- CuNi2O4 in Fd-3m, cubic, +1.6% biaxial strain in the (001) plane, other dimensions held: PW91 (remark: doubtful) density of states within about 0.4 eV of the Fermi energy 0.562 states/eV per atom
- LiCo6P4 in P-6m2, hexagonal: PBEsol E_f -0.7 eV per atom
- La2TiScO6 in R-3: PBEsol ρ_calc 6.168 g/cm^3, average nearest-neighbor distance 2.089 angstrom, lattice parameter a 5.702 angstrom, unit-cell edge length c 13.39 angstrom, mean bond length between the Sc site and its 6 nearest neighbours 2.079 angstrom
- PbSn in P4/mmm: PBEsol (remark: doubtful) density of states within about 0.2 eV of the Fermi energy 0.589 states/eV per atom, mean Fermi velocity ⟨vF⟩ 12.03 10⁵ m/s
- InGa2N3 in I-4m2, tetragonal: r2SCAN (remark: without LO-TO splitting) maximum zone-center phonon frequency (no LO-TO splitting) 661 1/cm
- Pb3SnS4 in P4/mmm, +2.4% biaxial strain in the (110) plane: PBEsol strain energy 13.39 meV/atom, mean in-plane stress (negative in compression) 3.319 GPa
- MnP-type nickel monosilicide in Pnma, orthorhombic, -1.5% biaxial strain in the (100) plane, other dimensions held: PBEsol density of states within about 0.2 eV of the Fermi energy 0.281 states/eV per atom
- Nb2Mo2S5Se3, isolated sheet, +2% biaxial strain in its plane: r2SCAN+rVV10 E_vac − EF 6.0 eV